Within MACE-MPA-0 (machine-learned potential), In7 Sn2 in P3̄1m, trigonal (remark: without LO-TO splitting) is found to have a highest optical phonon frequency at Γ of 83 1/cm.
Al6 Si5 in R3̄c, rhombohedral was studied in LDA, where its direction-averaged hole mass m_h (harmonic mean) equals 0.344 m0.
As1 Cl1 Sr2 in R3̄m, rhombohedral was studied in GGA-PBEsol, where its lowest q = 0 optical phonon frequency ν_opt (minus sign if imaginary) equals 86.34 1/cm.
ordered SrZnGe₀.₅Sn₀.₅ in P6̄m2, hexagonal was studied in r²SCAN, where its lowest q = 0 optical phonon frequency ν_opt (minus sign if imaginary) equals 65.84 1/cm.
Within GGA-PBEsol, Bi1 Cl6 Ga1 in R3̄, rhombohedral is found to have an elastic stiffness c33 of 56.34 GPa, an elastic stiffness c44 of 26.07 GPa, a ν (Hill average) of 0.236, a polycrystalline longitudinal sound velocity of 3.481 km s⁻¹, a polycrystalline shear wave velocity of 2.046 km s⁻¹ and a Debye temperature Θ_D from the average sound velocity of 232.4 K.
Within LDA, C₈H₄F₂O₂ in C2/c, monoclinic (remark: doubtful: it relaxed to a cell whose proportions differ from the given one's by over 8%) is found to have an atomic volume of 10 Å³ per atom.
Within mBEEF, Sc5HfN5 in C2/m (at 6 GPa) is found to have a density of states N(E) averaged over approximately E_F ± 0.4 eV of 0.274 states/eV per atom.
ordered Ga₀.₂₅In₀.₇₅P₀.₅Sb₀.₅ in Pm, monoclinic was studied in r2SCAN+rVV10, where its theoretical density equals 5.293 g cm⁻³, its ⟨d_NN⟩ equals 2.553 angstrom, its a equals 7.024 angstrom, its b-axis lattice constant equals 4.271 angstrom, its unit-cell parameter c equals 7.527 angstrom and its lattice angle β of the conventional cell equals 90.33 °.
Nb3Co4Ge4 in Immm was studied in GGA-PBEsol, where its density of states N(E) averaged over approximately E_F ± 0.4 eV equals 0.695 states/eV per atom, its Hill-averaged shear modulus G_H equals 97.63 GPa, its modulus of elasticity (Hill average) equals 253.9 GPa, its ν (Hill average) equals 0.300, its polycrystalline longitudinal sound velocity equals 6.187 km s⁻¹ and its polycrystalline shear wave velocity equals 3.304 km s⁻¹.
Co1 Rh5 in P3̄m1, trigonal was studied in rVV10, where its density of states N(E) averaged over approximately E_F ± 0.2 eV equals 1.427 states/eV per atom, its spin polarisation of the electronic states near the Fermi level equals -8.08 %, its Hill-averaged shear modulus G_H equals 132.6 GPa, its modulus of elasticity (Hill average) equals 334.0 GPa, its elastic stiffness c11 equals 438.2 GPa and its elastic stiffness c12 equals 143.4 GPa.
Within r²SCAN, La3 Ru2 Zn4 in C2/m, monoclinic is found to have a density of states N(E) averaged over approximately E_F ± 0.2 eV of 0.540 states/eV per atom, a Hill-averaged shear modulus G_H of 20.00 GPa, a modulus of elasticity (Hill average) of 54.44 GPa, a ν (Hill average) of 0.361, a polycrystalline longitudinal sound velocity of 3.534 km s⁻¹ and a polycrystalline shear wave velocity of 1.650 km s⁻¹.
Within GGA-PBEsol, Nb1 O5 V1 in P4/nmm, tetragonal (+2% [001] uniaxial strain) is found to have an atomic volume of 13 Å³ per atom.